PET-OMAD-S (machine-learned potential) run on rhombohedral Cu3VSe3Te (R3m) finished: G_VRH = 20.69 GPa, Hill-averaged Young's modulus = 52.59 GPa, C11 = 62.39 GPa, C12 = 21.94 GPa, C13 = 27.35 GPa, C33 = 67.08 GPa
PET-MAD-S 1.6 (machine-learned potential) run on hexagonal tantalum zirconium carbide (Ta3ZrC4) (P-6m2) finished: G_VRH = 137.0 GPa, Hill-averaged Young's modulus = 344.6 GPa, C11 = 444.0 GPa, C12 = 167.7 GPa, C13 = 125.8 GPa, C33 = 415.3 GPa
PET-OMAD-S+D3(BJ) (machine-learned potential) run on InAlGa2Sb4 (I-4) finished: G_VRH = 24.96 GPa, Hill-averaged Young's modulus = 64.44 GPa, highest zone-center phonon frequency of the computed cell = 309.6 1/cm, alloy formation enthalpy from the I-42m parent compounds InAl3Sb4 and InGa3Sb4 = 1.292 meV per atom, ν (Hill average) = 0.291, HV (empirical estimate) = 3.768 GPa
SevenNet-0+D3(BJ) (machine-learned potential) run on LiSr2BiO (P4/mmm) finished: G_VRH = 26.73 GPa, Hill-averaged Young's modulus = 67.88 GPa, C11 = 99.27 GPa, C12 = 26.68 GPa, C13 = 37.13 GPa, C33 = 54.82 GPa
MACE-MPA-0 (machine-learned potential) run on rhombohedral indium tin lead antimonide (In3SnPb2Sb3) (R3) finished: G_VRH = 9.97 GPa, Hill-averaged Young's modulus = 26.60 GPa, highest zone-center phonon frequency of the computed cell = 109.0 1/cm, alloy formation enthalpy from the P3m1 parent compounds InSnSb and InPbSb = 3.620 meV per atom, ν (Hill average) = 0.334, isotropic aggregate VP = 2.346 km/s
Stillinger-Weber (force field) run on Hg3ZnSTe3 (R3m) finished: G_VRH = 16.51 GPa, Hill-averaged Young's modulus = 44.58 GPa, C11 = 74.06 GPa, C12 = 38.39 GPa, C13 = 36.55 GPa, C33 = 75.45 GPa
MACE-MPA-0 (machine-learned potential) run on hexagonal Zr3CoPtNiAl3 (P-6) finished: G_VRH = 50.15 GPa, Hill-averaged Young's modulus = 134.2 GPa, C11 = 199.3 GPa, C12 = 88.45 GPa, C13 = 126.2 GPa, C33 = 159.3 GPa
MACE-MPA-0 (machine-learned potential) run on tetragonal Sc2PSb (P4/mmm) finished: G_VRH = 48.48 GPa, Hill-averaged Young's modulus = 119.7 GPa, C11 = 133.4 GPa, C12 = 64.15 GPa, C13 = 26.37 GPa, C33 = 177.1 GPa
PET-OMAD-S (machine-learned potential) run on orthorhombic Hf2Nb2CN (Cmmm) finished: G_VRH = 105.8 GPa, Hill-averaged Young's modulus = 271.3 GPa, ν (Hill average) = 0.283, isotropic aggregate VP = 5.685 km/s, aggregate shear-wave velocity VS = 3.129 km/s, Debye temperature from elastic wave velocities = 425.1 K
PET-OMat-S (machine-learned potential) run on rhombohedral mercury magnesium sulfide (Hg2Mg3S5) (R3m) finished: G_VRH = 18.08 GPa, Hill-averaged Young's modulus = 48.70 GPa, C11 = 79.51 GPa, C12 = 45.16 GPa, C13 = 35.90 GPa, C33 = 83.87 GPa
Stillinger-Weber (force field) run on rhombohedral cadmium zinc telluride (Cd6ZnTe7) (R3m) finished: G_VRH = 19.93 GPa, Hill-averaged Young's modulus = 52.01 GPa, C11 = 75.02 GPa, C12 = 31.80 GPa, C13 = 28.19 GPa, C33 = 73.75 GPa
PET-OMat-S (machine-learned potential) run on monoclinic CdHg2MgSSe3 (Pm) finished: G_VRH = 15.09 GPa, Hill-averaged Young's modulus = 40.71 GPa, highest zone-center phonon frequency of the computed cell = 303.0 1/cm, alloy formation enthalpy from the Pm parent compounds Cd3MgSSe3 and Hg3MgSSe3 = 5.207 meV per atom, ν (Hill average) = 0.349, isotropic aggregate VP = 3.328 km/s
PET-MAD-S 1.6 (machine-learned potential) run on tetragonal yttrium rhodium germanide (YRhGe3) (I4mm) finished: G_VRH = 28.83 GPa, Hill-averaged Young's modulus = 78.83 GPa, C11 = 126.1 GPa, C12 = 89.47 GPa, C13 = 75.21 GPa, C33 = 159.3 GPa
PET-OMat-S (machine-learned potential) run on HfPdZnSi2 (I-4m2) finished: G_VRH = 50.78 GPa, Hill-averaged Young's modulus = 136.5 GPa, C11 = 202.5 GPa, C12 = 119.8 GPa, C13 = 112.5 GPa, C33 = 215.0 GPa
GAM run on HgZnSn2Sb4 (I-4) finished: G_VRH = 17.88 GPa, Hill-averaged Young's modulus = 44.92 GPa, C11 = 47.25 GPa, C12 = 21.99 GPa, C13 = 22.51 GPa, C33 = 47.67 GPa
MACE-MPA-0 (machine-learned potential) run on YZr2N3 (P-3m1) finished: G_VRH = 130.3 GPa, Hill-averaged Young's modulus = 324.5 GPa, C11 = 383.0 GPa, C12 = 117.3 GPa, C13 = 134.0 GPa, C33 = 372.2 GPa
MACE-MPA-0 (machine-learned potential) run on Mo2TaVC4 (R-3m) finished: G_VRH = 163.5 GPa, Hill-averaged Young's modulus = 421.1 GPa, C11 = 534.6 GPa, C12 = 222.7 GPa, C13 = 240.9 GPa, C33 = 501.4 GPa
PET-MAD-S 1.6 (machine-learned potential) run on TaRh7 (Fm-3m) finished: G_VRH = 134.6 GPa, Hill-averaged Young's modulus = 341.9 GPa, C11 = 373.7 GPa, C12 = 184.8 GPa, C44 = 170.6 GPa, ν (Hill average) = 0.270
SevenNet-0 (machine-learned potential) run on triclinic yttrium lutetium scandium oxide (YLu2ScO6) (P1) finished: G_VRH = 64.34 GPa, Hill-averaged Young's modulus = 168.9 GPa, ν (Hill average) = 0.313, isotropic aggregate VP = 5.824 km/s, aggregate shear-wave velocity VS = 3.040 km/s, Debye temperature from elastic wave velocities = 421.9 K
EAM (force field) run on NiAl7 (C2/m) finished: G_VRH = 36.31 GPa, Hill-averaged Young's modulus = 95.93 GPa, ν (Hill average) = 0.321, isotropic aggregate VP = 6.538 km/s, aggregate shear-wave velocity VS = 3.358 km/s, Debye temperature from elastic wave velocities = 444.7 K
PET-OMat-S (machine-learned potential) run on orthorhombic LuNi4Sn intermetallic (Cmmm) finished: G_VRH = 63.11 GPa, Hill-averaged Young's modulus = 164.2 GPa, ν (Hill average) = 0.301, isotropic aggregate VP = 4.756 km/s, aggregate shear-wave velocity VS = 2.537 km/s, Debye temperature from elastic wave velocities = 342.8 K
PET-OMAD-S (machine-learned potential) run on orthorhombic lanthanum scandium sulfide (La3ScS4) (Cmmm) finished: G_VRH = 30.01 GPa, Hill-averaged Young's modulus = 81.92 GPa, ν (Hill average) = 0.365, isotropic aggregate VP = 5.108 km/s, aggregate shear-wave velocity VS = 2.357 km/s, Debye temperature from elastic wave velocities = 279.4 K
PBEsol run on rhombohedral In5As4Sb (R3m) finished: G_VRH = 23.86 GPa, Hill-averaged Young's modulus = 62.13 GPa, C11 = 88.12 GPa, C12 = 37.19 GPa, C13 = 30.90 GPa, C33 = 95.98 GPa
PET-OMat-S (machine-learned potential) run on monoclinic tungsten molybdenum silicide (WMoSi2) (P21/m) finished: G_VRH = 123.2 GPa, Hill-averaged Young's modulus = 312.3 GPa, ν (Hill average) = 0.268, isotropic aggregate VP = 6.298 km/s, aggregate shear-wave velocity VS = 3.548 km/s, Debye temperature from elastic wave velocities = 484.7 K